DFT results

r2SCAN run on Ru substituting for Ni at the Σ5 (210)[001] symmetric tilt grain boundary in fluorite NiSi2, substituting for Ni on the boundary plane, one solute atom per 1.30 nm² (remark: not checked against measurements) finished: segregation energy relative to a substitutional site in bulk NiSi2 (negative = favorable segregation) = -0.13 eV